When neutral vanadium on the tantalum site (site 2 of 3) in tetragonal VTaC2 (space group #99) (cell size N_atoms = 48) is calculated with rev-vdW-DF2, the average DOS within approximately ±0.4 eV of the Fermi level is 0.461 states/eV per atom.
When tetragonal Ni6SiSb (space group #123) is calculated with MS0, the average DOS within approximately ±0.4 eV of the Fermi level is 0.687 states/eV per atom.
When cubic Cr3Ir (space group #223) is calculated with revTPSS, the average DOS within approximately ±0.4 eV of the Fermi level is 1.377 states/eV per atom.
We ran r2SCAN meta-GGA on ruthenium-site iron (FeRu) in cubic MnRu2As (space group #225) (1 in every 16 substituted) and found that its average DOS within approximately ±0.4 eV of the Fermi level is 0.514 states/eV per atom, its spin polarization near EF is 84.73 %, its net spin magnetization integrated over the cell is 32.1 Bohr magnetons and its maximum spin magnetic moment on a single atom is 3.586 Bohr magnetons.
When orthorhombic Zr4AlIn (space group #38) is calculated with AM05, the average DOS within approximately ±0.4 eV of the Fermi level is 0.981 states/eV per atom.
We ran DFT (PBEsol) on antimony-site bismuth (BiSb) in trigonal InAlPSb (space group #156) (dopant: Bi, 11.1%) and found that its average DOS within approximately ±0.4 eV of the Fermi level is 0.146 states/eV per atom.
When orthorhombic Ba2InGa3 (space group #69) is calculated with DFT (PBEsol), the average DOS within approximately ±0.4 eV of the Fermi level is 0.656 states/eV per atom.
We ran DFT (PBEsol) on carbon-site phosphorus (PC) (site 1 of 2) in trigonal Zr8Al2C3N3 (space group #164) (1 in every 9 substituted) and found that its average DOS within approximately ±0.4 eV of the Fermi level is 0.303 states/eV per atom.